Formula & Symmetry & System & Functional & Theoretical band gap [eV] & lab value \\
\hline
hexagonal Ti-In compound Ti4In3 & P63/m & - & HSE06 & 0.00 & - \\
BaIrO3 & P63mc & (11-20) surface, 11.4 Å film & optB88-vdW & 0.00 & bulk BaIrO3 (9R, C2/m): optical gap 0.15 eV (single crystal, approximate, gap opening below the 180 K magnetic transition) \\